First-principles data

[HSE] HfO2 (Pca21), C on O's site next to Si on Hf's site, charge -1, spin 1/2, on the O site with 4 Hf at a mean 2.18 Å, about C1 symmetry, nucleus: Hf with 6 O at 2.04 to 2.25 Å and 1 C at 2.32 Å, 2.32 Å from the atom with the most spin (remark: this charge is never the stable one; the electron may be partly the host's own; the isotropic part lacks core polarization): ¹⁷⁷Hf isotropic hyperfine parameter a_iso = 38.2 MHz, ¹⁷⁷Hf anisotropic hyperfine parameter b (A∥ = a + 2b) = 5.64 MHz